First-principles data

- amorphous InGaZnO4 of low density (4.75 g/cm³), Zn atom (bonded to 3 O; 3.28 Å from the defect) at an O vacancy (charge +2; the missing O was bonded to 1 In and 2 Ga; nearest metals In at 2.5 Å, Ga at 2.6 Å, Ga at 2.8 Å, Zn at 3.3 Å and Zn at 3.3 Å): r2SCAN (remark: such values missed their lab check; a learned potential made the glass) C_Q (e²qQ/h) of ⁶⁷Zn 51.4 MHz, EFG tensor asymmetry 0.24